First-principles data

Task: estimate the HSE result for YNi2Ga2C in P4/mmm.
Answer: elastic tensor component C33 235.1 GPa, elastic tensor component C44 85.94 GPa, ν_H 0.271, polycrystalline longitudinal sound velocity 5.919 km s⁻¹, transverse wave speed c_T in a polycrystalline solid 3.318 km s⁻¹ and elastic-constant Debye temperature T_D 459.7 K

Task: estimate the vdW-DF3-opt1 result for Sc2AgGa3 in Pmm2.
Answer: ΔH_f -0.55 eV atom⁻¹

Task: estimate the r²SCAN+rVV10 result for LiIn4F5 in I4/m.
Answer: CBM effective mass 0.25 m_e

Q: What does MACE-MPA-0 (machine-learned potential) give for BaSrO4 in Cmmm (-1% biaxial strain in the (100) plane)?
A: The elastic strain energy is 1.736 meV/atom and the average in-plane normal stress (+ tensile, − compressive) is -1.756 GPa.

Task: estimate the r²SCAN-L result for ZrNiCuAl in P-3m1.
Answer: ΔH_f -0.50 eV atom⁻¹

Task: estimate the r²SCAN result for ZrTaFeAl3 in R3m.
Answer: magnetization M 0.44 μB/atom

Task: estimate the revTPSS result for ZrTi3N2S2 in P3m1.
Answer: ΔH_f -1.67 eV atom⁻¹

Q: What does optB86b-vdW give for BaYAgS2Te in Cmcm (remark: doubtful: it includes the strain energy of another functional's geometry)?
A: The ΔH_f is -1.58 eV atom⁻¹.

Q: What does optB86b-vdW give for Ti4Pd in I4/mmm?
A: The average DOS within approximately ±0.2 eV of the Fermi level is 1.391 states/eV per atom.

Task: estimate the GGA-PBEsol result for ScZrPSe in R3m (remark: doubtful).
Answer: ρ_ph(300 K) in the ab plane 32.55 μΩ·cm, phonon-limited resistivity along the c axis at 300 K 76.21 μΩ·cm, λ_ep 0.150 and mean free path l_e of conduction electrons at 300 K 11.12 nm

Task: estimate the WC result for RbYO2 in R-3m.
Answer: calculated lowest direct bandgap 3.731 eV

Task: estimate the GGA-PBEsol result for Au3Zn in Pm-3m (remark: doubtful).
Answer: average band velocity magnitude at E_F 10.20 10⁵ m/s